First-principles data

Q: What does HSE06 give for rhombohedral Sc3CrHf3N8 (#166) (remark: doubtful: it includes the strain energy of another functional's geometry)?
A: The enthalpy of formation is -1.74 eV atom⁻¹.

Q: What does MACE-MPA-0 (machine-learned potential) give for InAlBi2 (Pmn21)?
A: The mean atomic volume is 36.1 A^3/atom.

Task: estimate the PBEsol+DMFT result for hexagonal Mo2Ga2C (#194) (-0.8% uniaxial strain along [0001]).
Answer: largest lasting magnetic moment of any d shell in the paramagnetic regime 0.090 μB, maximum instantaneous local moment of a d shell 1.738 μB and mass enhancement factor 1.087

Task: estimate the PET-OMat-S (machine-learned potential) result for trigonal Ir7Fe2 (#162) (remark: not the ground state).
Answer: mean atomic volume 14.0 A^3/atom

Q: What does HSE06+D3 give for cubic tin tetrahydride (#217) (remark: doubtful: two programs disagree under rev-vdW-DF2)?
A: The electron band mass is 0.95 m_e.

Task: estimate the PBEsol result for orthorhombic LaRuSi2 (#63).
Answer: N(E) within ~0.2 eV of E_F 0.741 states/eV per atom

Task: estimate the r²SCAN result for triclinic TaMoCo5Pt (#1).
Answer: magnetization M 0.49 μB/atom

Task: estimate the PET-OMat-S (machine-learned potential) result for orthorhombic Gd3In3Si (#44).
Answer: mean atomic volume 26.7 A^3/atom

Task: estimate the r²SCAN result for SnGe5Se5Te (P3m1).
Answer: enthalpy of formation -0.18 eV atom⁻¹

Q: What does MACE-MPA-0 (machine-learned potential) give for orthorhombic La3Ag2NiGa2Sn (#44)?
A: The mean atomic volume is 23.5 A^3/atom.

Task: estimate the PBEsol result for orthorhombic Y4SiGeS2 (#65).
Answer: enthalpy of formation -1.55 eV atom⁻¹

Task: estimate the WC result for tetragonal GeSnTe2 (#123) (+4.5% shear strain between [001] and [110]).
Answer: reflectance (589 nm) 75.81 %, real part of the complex refractive index at 589 nm 3.275, k at 589 nm 5.989, real part of the complex refractive index at 193 nm 1.482 and k at 193 nm 2.114

Task: estimate the SevenNet-l3i5 (machine-learned potential) result for ThSi2-type yttrium disilicide (+1% biaxial strain in the (110) plane).
Answer: E(ε) − E(0) 1.506 meV/atom and mean in-plane normal stress in the tension-positive convention 1.238 GPa

Task: estimate the MACE-MPA-0 (machine-learned potential) result for tetragonal In2CS (#122) (+3% uniaxial strain along [110]).
Answer: E(ε) − E(0) 3.605 meV/atom and stress along the uniaxial loading direction (positive for tension) 1.805 GPa

Task: estimate the LDA result for C12H18Cd2Cl4N6Te2 (P-1) (remark: doubtful).
Answer: hole effective mass (harmonic mean over directions) 1.403 m_e

Task: estimate the PBEsol result for orthorhombic TiNi3 (#59) (at 15 GPa) (remark: doubtful: the average over energy may be far from the value at the Fermi level itself, and can even change the other way).
Answer: N(E) within ~0.2 eV of E_F 0.445 states/eV per atom

Task: estimate the r²SCAN result for GdZn2SiGe (P4/mmm).
Answer: N(E) within ~0.4 eV of E_F 0.316 states/eV per atom, near-E_F spin polarization -9.13 % and maximum local spin moment 6.842 μB

Q: What does r²SCAN give for tetragonal Cr3Re4 (#139) (on the lattice of Cr3Mn4)?
A: The average nearest-neighbour interatomic distance is 2.365 angstrom and the average Re-site bond length (14 nearest neighbors) is 2.598 angstrom.

Q: What does MN12-SX give for Al2SeSCl2 (Pm) (+2.4% uniaxial strain along [010])?
A: The electron band mass is 0.43 m_e.

Task: estimate the rVV10 result for orthorhombic TaNbW6S12Se4 (#44).
Answer: mean atomic volume 19.6 A^3/atom

Task: estimate the HISS+SOC result for tetragonal MgTaRu2 (#123).
Answer: calculated E_g 0.00 eV

Q: What does r²SCAN give for tetragonal CuCo2Al3 (#139) (+4.5% shear strain between [100] and [001])?
A: The N(E) within ~0.4 eV of E_F is 0.472 states/eV per atom, the E(ε) − E(0) is 10.75 meV/atom and the shearing stress is 6.455 GPa.

Task: estimate the HSE06 result for orthorhombic SrCuMnGe2 (#22) (F222 order) (remark: not the ground state).
Answer: N(E) within ~0.4 eV of E_F 0.213 states/eV per atom, near-E_F spin polarization 30.33 % and maximum local spin moment 3.967 μB

Task: estimate the PBEsol result for cubic MgV2S4 (#227) (spins parallel).
Answer: a 10.12 angstrom, density ρ 3.260 g/cm3 and average nearest-neighbour interatomic distance 2.403 angstrom

Q: What does EAM (force field) give for Pd5Mg (C2/m)?
A: The Hill-averaged shear modulus G_H is 31.92 GPa, the aggregate Young's modulus Y (VRH) is 89.64 GPa, the Poisson's ratio (Hill) is 0.404, the speed of sound (longitudinal, polycrystalline) is 4.471 km/s, the polycrystalline shear wave velocity is 1.794 km/s and the θ_D from elastic constants is 242.5 K.

Q: What does HSE06 give for rhombohedral InAl3BP5 (#160)?
A: The strong-absorption edge at α = 10 × 10⁴ cm⁻¹ is 3.602 eV, the reflectance (589 nm) is 25.47 %, the real part of the complex refractive index at 589 nm is 3.036, the k at 589 nm is 0.058, the real part of the complex refractive index at 193 nm is 2.249 and the k at 193 nm is 3.080.

Q: What does r2SCAN-L give for orthorhombic ScZr5Co6 (#71) (no spin)?
A: The N(E) within ~0.4 eV of E_F is 1.054 states/eV per atom.

Task: estimate the PET-MAD-S 1.6 (machine-learned potential) result for orthorhombic PtAgCuAl (#47) (remark: without LO-TO splitting).
Answer: highest optical phonon frequency at Γ 245 cm⁻¹

Q: What does MACE-MPA-0 (machine-learned potential) give for Hf3ZrSi2Te2 (P3m1)?
A: The K_0 is 95 GPa.

Task: estimate the PET-MAD-S 1.6 (machine-learned potential) result for monoclinic BaSrCa2Zn4Si4 (#12).
Answer: K_0 53 GPa

Q: What does WC give for cubic Co7Sn (#225)?
A: The magnetization M is 1.26 μB/atom.

Q: What does MS-PBEl give for Ta2Cr (I4/mmm)?
A: The mean atomic volume is 15.6 A^3/atom.